First-principles data

A Ga atom (with a share of the trapped electrons; neighbours O at 1.84, 1.89 and 1.90 Å; nearest metal In at 2.60 Å; 2.03 Å from the defect) at an O vacancy holding one H (charge -1; as H on metal; the missing O was bonded to 1 Ga and 3 Zn; nearest metals Zn at 2.0 Å, Ga at 2.0 Å, In at 2.1 Å, Zn at 2.8 Å and Ga at 2.9 Å) in amorphous InGaZnO4 generated with a cooling rate of 3 K/ps was studied in LAK ΔSCF on r2SCAN geometries (remark: not checked against measurements; a learned potential made the glass; metals trap two of the electrons, and in HSE06 such forms are almost never as stable as charge +1; without the cell's charged background, about 0.2 eV higher per unit of positive charge), where its core-level Ga 2p binding-energy shift (relative to its element's mean in the defect-free film) equals -0.75 eV.